Computed values

[r2SCAN meta-GGA] tetragonal Bi2 Cl1 Dy1 O4 (No. 123): bulk modulus K = 78 GPa
[r2SCAN meta-GGA] CaNiRuP2 (I-4m2): bulk modulus K = 111 GPa
[r2SCAN meta-GGA] tetragonal Cu3 Ge4 La2 Mg1 (No. 115): bulk modulus K = 89 GPa
[r2SCAN meta-GGA] tetragonal hafnium fluoride: bulk modulus K = 114 GPa
[r2SCAN meta-GGA] monoclinic Mn2 Ti1 V6 (No. 12): bulk modulus K = 205 GPa
[r2SCAN meta-GGA] tetragonal Cu1 Ni1 (No. 129): bulk modulus K = 189 GPa
[r2SCAN meta-GGA] monoclinic B2 Ba1 H2 O5 (No. 13): bulk modulus K = 93 GPa
[r2SCAN meta-GGA] tetragonal Cu1 Ga4 Zn1 (No. 140): bulk modulus K = 82 GPa
[r2SCAN meta-GGA] monoclinic Cl5 O6 Si2 Sm3 (No. 12): bulk modulus K = 52 GPa
[r2SCAN meta-GGA] monoclinic Mn2 Rh1 Se4 (No. 12): bulk modulus K = 75 GPa
[r2SCAN meta-GGA] trigonal Bi1 Ca1 O6 Ta1 (No. 163): bulk modulus K = 98 GPa
[r²SCAN+rVV10] CaZrSb (P4/nmm): bulk modulus K = 66 GPa